ordered KIn0.5Ga0.5O2 (#82) was studied in r2SCAN meta-GGA, where its principal component of the electric field gradient at the indium site equals 7.65 ×10²¹ V/m², its indium electric field gradient (EFG) asymmetry parameter equals 0.00, its absolute value of eQV_zz/h at the indium nucleus equals 143 MHz, its highest In NQR frequency equals 23.8 MHz, its principal component of the electric field gradient at the gallium site equals 4.15 ×10²¹ V/m² and its gallium electric field gradient (EFG) asymmetry parameter equals 0.00.